C1 Ge3 Si2 [No. 156], at 6 GPa by DFT-PBEsol -> mean atomic volume 17.1 A^3/atom
Bi2 S2 Se1 [No. 160] by DFT (LDA) -> mean atomic volume 25.2 A^3/atom